## 15R-zinc monosulfide (space group R3m)
evGW0@r²SCAN results
theoretical smallest direct gap: 3.770 eV
experimental value: ZnS (zinc blende, F-43m): band gap 3.7 eV

## orthorhombic Rb₄Li₂BiSb (space group Amm2), [001] axis strained by +3%, remaining dimensions unchanged
GW (G0W0 from r²SCAN) results
theoretical smallest direct gap: 1.484 eV

## monoclinic RbBr₂ (space group C2/m)
B1WC results
theoretical smallest direct gap: 2.897 eV

## monoclinic RbNaMgO₂ (space group C2/c), under an applied pressure of 10 GPa
HSE12 results
theoretical smallest direct gap: 5.547 eV